DFT results

r2SCAN gives In<sub>8</sub>As (I4/mmm, no. 139) a d<sub>NN</sub>(In–As) of 2.99 angstrom and a nearest-neighbour In–In distance of 3.05 angstrom.

HSE06 gives RhLaSr<sub>2</sub>O<sub>6</sub> (P2<sub>1</sub>/c, no. 14) a calculated minimum direct band gap of 1.30 eV.

r2SCAN+U predicts that RuNiAcO<sub>6</sub> (P312, no. 149) has a size of the O NMR quadrupolar coupling C<sub>Q</sub> of 4.90 MHz and a highest-frequency O NQR line of 1.32 MHz.

r2SCAN gives Cu<sub>4</sub>Ti<sub>3</sub>Si<sub>6</sub> (I4/mmm, no. 139) a perceptual lightness L* of 78, a CIELAB a* of -1, a CIELAB yellow-blue coordinate b* of 3 and a chroma (C*<sub>ab</sub>) of 3.

r2SCAN+rVV10 gives NaSeBr<sub>4</sub> (P-1, no. 2) an in-plane m<sub>e</sub>* of 0.46 mₑ, a density of states effective mass for electrons of 1.0 mₑ, a conduction band effective density of states N<sub>c</sub> at 300 K of 2.6e+19 cm^-3, a gap to the next-higher conduction band in the same spin channel of 1.84 eV, a hole effective mass m<sub>h</sub>* of 0.40 mₑ and an in-plane hole effective mass of 0.29 mₑ.

r2SCAN predicts that Zr<sub>2</sub>MgSc (P4/mmm, no. 123) has a partial DOS of Sc 3d states at E<sub>F</sub> per eV and Sc atom of 0.77 and a partial DOS of Zr 4d states at E<sub>F</sub> per eV and Zr atom of 1.67.

r2SCAN gives InMg<sub>3</sub>Sr<sub>2</sub> (R-3m, no. 166) a DOS(E<sub>F</sub>) of 0.64 per eV per atom.

HSE06 gives AuRbSe<sub>2</sub>S (C2/c, no. 15) a calculated minimum direct band gap of 2.31 eV, a calculated band gap with SOC of 2.09 eV and a calculated SOC-corrected minimum direct gap of 2.27 eV.